Simulation summary

SnGaCu (P4/nmm, No. 129) by PET-MAD-S 1.6 (machine-learned potential) → bulk modulus K 73 GPa
PdZrBa2O6 (Fm-3m, No. 225) by PBEsol → bulk modulus K 167 GPa